Task: estimate the r2SCAN meta-GGA result for Zn(Si) in quartz (silica) (space group P3221) (remark: the spin is unsure; this charge state isn't settled).
Answer: Zn site-projected magnetic moment inside the PAW augmentation sphere, defect charge 0 0.20 μB